According to r2SCAN, HfB<sub>2</sub>O<sub>5</sub> (P2<sub>1</sub>) has a mass per unit volume of 6.47 g cm⁻³ and a cohesive energy per atom of 7.11 eV atom⁻¹.

At the r2SCAN level, Li<sub>3</sub>PtGe<sub>2</sub> (I4<sub>1</sub>/amd) shows a mass per unit volume of 7.11 g cm⁻³, an energy above the lowest-energy combination of other phases of -33 meV atom⁻¹, a cohesive energy per atom of 3.60 eV atom⁻¹ and a density of states at the Fermi energy of 0.23 per eV per atom.

At the r2SCAN+rVV10 level, W<sub>7</sub>Se<sub>6</sub>S<sub>8</sub> (P-62c) shows a mass per unit volume of 7.97 g cm⁻³, an energy above the lowest-energy combination of other phases of 14 meV atom⁻¹ and a cohesive energy per atom of 5.52 eV atom⁻¹.

According to r2SCAN, Lu2W3O12 (R3) has a mass per unit volume of 4.81 g cm⁻³ and a cohesive energy per atom of 6.68 eV atom⁻¹.

According to SCAN, Tl<sub>2</sub>Nb<sub>2</sub>O<sub>7</sub> (Ima2) has a mass per unit volume of 7.69 g cm⁻³.

At the r2SCAN level, CrFeAl<sub>4</sub> (P1) shows a mass per unit volume of 4.27 g cm⁻³, an energy above the lowest-energy combination of other phases of 96 meV atom⁻¹, a cohesive energy per atom of 3.89 eV atom⁻¹ and a density of states at the Fermi energy of 0.41 per eV per atom.

At the r2SCAN+rVV10 level, Ba4Al4Si3As (P-6m2) shows a mass per unit volume of 4.12 g cm⁻³, an energy above the lowest-energy combination of other phases of 70 meV atom⁻¹, a cohesive energy per atom of 4.00 eV atom⁻¹ and a density of states at the Fermi energy of 0.48 per eV per atom.

According to r2SCAN, Na<sub>12</sub>HfO<sub>6</sub> (R-3) has a mass per unit volume of 2.56 g cm⁻³, an energy above the lowest-energy combination of other phases of 92 meV atom⁻¹, a cohesive energy per atom of 3.36 eV atom⁻¹ and a density of states at the Fermi energy of 0.15 per eV per atom.

At the r2SCAN+D4 level, PNS (P2<sub>1</sub>2<sub>1</sub>2<sub>1</sub>) shows a mass per unit volume of 2.57 g cm⁻³ and an energy above the lowest-energy combination of other phases of 115 meV atom⁻¹.

According to r2SCAN, LiAlW2N4 (P-3m1) has a mass per unit volume of 10.25 g cm⁻³, an energy above the lowest-energy combination of other phases of 126 meV atom⁻¹ and a cohesive energy per atom of 5.95 eV atom⁻¹.

According to r2SCAN, Be3Si2 (P-3) has a mass per unit volume of 2.17 g cm⁻³, an energy above the lowest-energy combination of other phases of 107 meV atom⁻¹, a cohesive energy per atom of 4.04 eV atom⁻¹ and a density of states at the Fermi energy of 0.11 per eV per atom.

According to r2SCAN, Cs<sub>3</sub>Al<sub>3</sub>OSe<sub>4</sub>S (P-1) has a mass per unit volume of 3.55 g cm⁻³, an energy above the lowest-energy combination of other phases of 71 meV atom⁻¹ and a cohesive energy per atom of 4.02 eV atom⁻¹.

According to r2SCAN+rVV10, Cs<sub>2</sub>HgGeTe<sub>4</sub> (C2/c) has a mass per unit volume of 5.31 g cm⁻³, an energy above the lowest-energy combination of other phases of 1 meV atom⁻¹ and a cohesive energy per atom of 2.71 eV atom⁻¹.

At the r2SCAN level, Ta3NbTc4 (Im-3m) shows a mass per unit volume of 13.36 g cm⁻³, an energy above the lowest-energy combination of other phases of 2 meV atom⁻¹, a cohesive energy per atom of 7.46 eV atom⁻¹ and a density of states at the Fermi energy of 0.23 per eV per atom.

According to r2SCAN+rVV10, Ti3SnO8 (Immm) has a mass per unit volume of 5.02 g cm⁻³, an energy above the lowest-energy combination of other phases of 33 meV atom⁻¹ and a cohesive energy per atom of 6.41 eV atom⁻¹.

At the r2SCAN level, KBaBiWO<sub>6</sub> (P2<sub>1</sub>/m) shows a mass per unit volume of 6.99 g cm⁻³ and a cohesive energy per atom of 5.34 eV atom⁻¹.

At the r2SCAN level, Be4SiP4 (P-43m) shows a mass per unit volume of 2.37 g cm⁻³, a cohesive energy per atom of 3.96 eV atom⁻¹ and a density of states at the Fermi energy of 0.044 per eV per atom.

At the r2SCAN+rVV10 level, Ca3Bi2Te6 (P2/m) shows a mass per unit volume of 5.71 g cm⁻³ and a cohesive energy per atom of 3.59 eV atom⁻¹.

According to PBEsol, Fr2Rb2Se (R-3m) has a mass per unit volume of 3.49 g cm⁻³, an energy above the lowest-energy combination of other phases of 65 meV atom⁻¹ and a density of states at the Fermi energy of 0.53 per eV per atom.

At the r2SCAN level, OsSi2 (Cmce) shows a mass per unit volume of 9.66 g cm⁻³, an energy above the lowest-energy combination of other phases of -105 meV atom⁻¹ and a cohesive energy per atom of 6.27 eV atom⁻¹. As measured, OsSi2 (Cmce) has a density of 9.66 g/cm³ (orthorhombic, X-ray density, X-ray diffraction).

At the r2SCAN+rVV10 level, RuN<sub>3</sub>F<sub>2</sub> (C2/m) shows a mass per unit volume of 3.49 g cm⁻³, an energy above the lowest-energy combination of other phases of 5 meV atom⁻¹ and a cohesive energy per atom of 4.66 eV atom⁻¹.

According to PBEsol, Mo<sub>2</sub>ReSi (P4<sub>2</sub>/mmc) has a mass per unit volume of 11.86 g cm⁻³ and a density of states at the Fermi energy of 0.52 per eV per atom.

According to SCAN, Li2CaMgP2 (P3m1) has a mass per unit volume of 2.17 g cm⁻³.

According to r2SCAN, skutterudite-type NiP<sub>3</sub> has a mass per unit volume of 4.25 g cm⁻³, an energy above the lowest-energy combination of other phases of -6 meV atom⁻¹, a cohesive energy per atom of 4.04 eV atom⁻¹ and a density of states at the Fermi energy of 0.48 per eV per atom. When it is measured, the density is 4.16 g/cm³ (pycnometry).

According to PBEsol, TlPb<sub>2</sub> (P-3m1) has a mass per unit volume of 11.58 g cm⁻³, an energy above the lowest-energy combination of other phases of 5 meV atom⁻¹ and a density of states at the Fermi energy of 0.49 per eV per atom.

At the r2SCAN level, Ni<sub>3</sub>Pd<sub>4</sub> (C2/m) shows a mass per unit volume of 10.73 g cm⁻³, an energy above the lowest-energy combination of other phases of 50 meV atom⁻¹, a cohesive energy per atom of 4.30 eV atom⁻¹ and a density of states at the Fermi energy of 1.01 per eV per atom.

According to PBEsol, CuIrTe<sub>2</sub> (P-3m1) has a mass per unit volume of 10.60 g cm⁻³, an energy above the lowest-energy combination of other phases of 136 meV atom⁻¹ and a density of states at the Fermi energy of 0.22 per eV per atom.

According to r2SCAN, Cr<sub>2</sub>S<sub>3</sub> (R-3c) has a mass per unit volume of 3.88 g cm⁻³, an energy above the lowest-energy combination of other phases of 8 meV atom⁻¹ and a cohesive energy per atom of 4.19 eV atom⁻¹. In experiments on Cr2S3 (phase not stated), the density is 3.7 g/cm³ (288 to 298 K) and the cohesive energy is 4.05 eV per atom (heats of formation).

According to r2SCAN, CdIn<sub>2</sub>GeN<sub>4</sub> (I-4) has a mass per unit volume of 6.82 g cm⁻³, an energy above the lowest-energy combination of other phases of 46 meV atom⁻¹ and a cohesive energy per atom of 3.67 eV atom⁻¹.

At the r2SCAN+rVV10 level, Cd2AuGaTe4 (I-42m) shows a mass per unit volume of 6.49 g cm⁻³ and a cohesive energy per atom of 2.78 eV atom⁻¹.

According to r2SCAN, HfNbCN (P4/mmm) has a mass per unit volume of 10.77 g cm⁻³, an energy above the lowest-energy combination of other phases of 48 meV atom⁻¹, a cohesive energy per atom of 7.54 eV atom⁻¹ and a density of states at the Fermi energy of 0.35 per eV per atom.

At the r2SCAN level, LaZnSi (P-6m2) shows a mass per unit volume of 5.69 g cm⁻³, an energy above the lowest-energy combination of other phases of -34 meV atom⁻¹, a cohesive energy per atom of 4.08 eV atom⁻¹ and a density of states at the Fermi energy of 0.61 per eV per atom.